First-principles data

At the PBEsol on r2SCAN geometries level, Rh_Zr in a-Zr41Si11N48 (mean value over the sites sampled) (remark: not checked against measurements; a learned potential made the glass; some hops don't start from their lowest state; only 2 sites gave a value; sites were chosen for an easy hop of the host's atom) shows a binding energy with an adjacent zirconium vacancy, positive when binding is favorable of -1.12 eV and an Ea(vacancy hop) − Ea(Zr self-hop), from barrier difference minus vacancy binding of -0.16 eV.